- Ti5Au (C2/m): r2SCAN ⟨d_NN⟩ (Ti site, 14-fold coordination) 2.993 Å